Calculated properties

formula; space group; theory; result
Ra3In2O5F2; I4/mmm, tetragonal; r2SCAN; theoretical bandgap 2.09 eV
Er2(CO3)3; I213, cubic; r2SCAN; cell volume per atom 13.2 Å^3/atom
SrZrF6; Cmme, orthorhombic; r2SCAN+SOC; "magnitude of the valence-band spin splitting 0.00 meV; k-linear spin-splitting coefficient of the valence band 0.00 eV Å; spin-splitting energy ΔE (CB) 0.00 meV; conduction-band spin-splitting coefficient α 0.00 eV Å"
MnCu5Al2; P4/mmm, tetragonal; r2SCAN; "principal EFG component Vzz at the Mn site -0.63 ×10²¹ V/m²; ηQ(Mn) 0.00; magnitude of CQ(Mn) 4.99 MHz; highest ν_NQR(Mn) 1.50 MHz"